Calculated properties

Q: What does PET-OMat-S (machine-learned potential) give for tetragonal Ni6SiSb (No. 123)?
A: The ΔHf is -0.28 eV atom⁻¹.

Q: What does PBEsol give for orthorhombic ScGaAl2N4 (No. 25) (+2% isotropic strain within the (001) plane)?
A: The cell volume per atom is 11.7 Å^3/atom.

Task: estimate the LAK result for orthorhombic YScIn2N4 (No. 25) (uniaxial ε_[001] = -3%, ε⊥ = 0).
Answer: calculated minimum vertical band gap 2.699 eV

Q: What does PBEsol give for Pt3Cd (Cmmm)?
A: The cell volume per atom is 15.7 Å^3/atom.

Task: estimate the MACE-MPA-0 (machine-learned potential) result for monoclinic Cu5Ag (No. 10).
Answer: cell volume per atom 13.1 Å^3/atom

Q: What does MS1 give for La2PdCu (Amm2)?
A: The ΔHf is -0.51 eV atom⁻¹.

Q: What does r2SCAN give for orthorhombic HfTiGe4 (No. 38) (+2.4% isotropic strain within the (001) plane)?
A: The density of states within about 0.2 eV of the Fermi energy is 0.319 states/eV per atom, the strain energy Es is 14.39 meV/atom and the mean in-plane stress (negative in compression) is 5.399 GPa.

Task: estimate the LDA result for cubic HfMnRuRh (No. 216).
Answer: calculated E_gap 0.00 eV

Q: What does HSE06 give for orthorhombic Ga5As4Sb (No. 44)?
A: The calculated minimum vertical band gap is 0.909 eV.

Q: What does HSEsol+SOC give for orthorhombic ScIrCu (No. 63)?
A: The calculated E_gap is 0.00 eV.

Task: estimate the LDA result for monoclinic Mg2ZnCdTe4 (No. 6).
Answer: electron band mass 0.12 m0

Task: estimate the HSE06 result for monoclinic Tl3In2Cl2Br3 (No. 8) (-1.2% isotropic strain within the (001) plane).
Answer: calculated minimum vertical band gap 2.508 eV, strain energy Es 0.788 meV/atom and mean in-plane stress (negative in compression) -0.290 GPa

Q: What does vdW-DF3-opt1 give for La3FeBi (R3m)?
A: The cell volume per atom is 28.5 Å^3/atom.

Task: estimate the r2SCAN+rVV10 result for trigonal TaPtS3Se (No. 156).
Answer: cell volume per atom 20.1 Å^3/atom

Task: estimate the WC result for trigonal CoPdAg2In (No. 156).
Answer: density of states within about 0.2 eV of the Fermi energy 0.941 states/eV per atom, near-EF spin polarization -58.32 % and highest spin moment of any atom 1.877 μ_B

Q: What does PET-OMAD-S (machine-learned potential) give for Hf2WGa3 (R-3m) (on the lattice of Hf2WAl3) (remark: without LO-TO splitting)?
A: The highest-frequency Γ mode without LO–TO splitting is 298 1/cm.

Task: estimate the PBEsol result for monoclinic PdAs2 (palladium diarsenide) (No. 15) (remark: doubtful).
Answer: directionally averaged hole effective mass (harmonic mean) 0.191 m0

Q: What does r2SCAN+SOC give for tetragonal MgRhCu2 (No. 123)?
A: The calculated E_gap is 0.00 eV.

Task: estimate the PBEsol result for Zr2MoPt (Fm-3m) (remark: without LO-TO splitting).
Answer: highest-frequency Γ mode without LO–TO splitting 208 1/cm

Task: estimate the PBEsol result for BaPt2Cu3 (P6/mmm).
Answer: room-temperature resistivity 16.0 μΩ-cm

Task: estimate the PBEsol result for tetragonal Ca3BeN2O (No. 123) (remark: without LO-TO splitting).
Answer: highest-frequency Γ mode without LO–TO splitting 1227 1/cm

Q: What does PET-OMAD-S+D3(BJ) (machine-learned potential) give for hexagonal Zr2N2Se (No. 194) (remark: without LO-TO splitting)?
A: The highest-frequency Γ mode without LO–TO splitting is 626 1/cm.

Task: estimate the RPA@PBEsol result for B19 VPt (remark: doubtful: it includes the strain energy of another functional's geometry).
Answer: ΔHf -0.64 eV atom⁻¹

Task: estimate the PBEsol result for monoclinic Ba2Sn3O8 (No. 12) (-0.75% isotropic strain within the (001) plane).
Answer: strain energy Es 0.720 meV/atom and mean in-plane stress (negative in compression) -0.954 GPa

Task: estimate the HSE06 result for tetragonal Ti4TaAg3 (No. 123).
Answer: ΔHf 0.12 eV atom⁻¹

Q: What does r2SCAN+SOC give for La2CuOsSi6 (Amm2)?
A: The ΔHf is -0.56 eV atom⁻¹.

Q: What does TM give for trigonal BaSr2ZnSi2O8 (No. 164) ((11-20) biaxial strain, ε∥ = -2.25%, ε⊥ = 0)?
A: The strain energy Es is 14.22 meV/atom and the mean in-plane stress (negative in compression) is -7.459 GPa.

Task: estimate the r2SCAN result for Sr2CuAgAl4Si2 (C2).
Answer: Ag–neighbour distance averaged over the 4 closest atoms 2.670 Å and Cu–neighbour distance averaged over the 4 closest atoms 2.530 Å

Task: estimate the r2SCAN+D3(BJ)-ATM+SOC result for monoclinic LaLu3N2Se2F2 (No. 8) (-0.5% isotropic strain within the (010) plane).
Answer: calculated E_gap 2.01 eV

Q: What does ωB97X give for Al3BP3As (Pmm2) (-0.5% biaxial strain in the (001) plane)?
A: The calculated E_gap is 5.87 eV.

Task: estimate the PET-OMat-S (machine-learned potential) result for tetragonal B2AlP2As (No. 119).
Answer: C44 96.28 GPa, VRH Poisson's ratio 0.217, hardness (Vickers, empirical estimate) 12.36 GPa, longitudinal wave velocity of the polycrystalline aggregate 8.221 km s⁻¹, polycrystalline transverse sound velocity 4.942 km s⁻¹ and θD from the mean sound velocity 655.3 K

Q: What does LDA give for tetragonal Cu2CdCl4 (No. 111)?
A: The cell volume per atom is 21.2 Å^3/atom.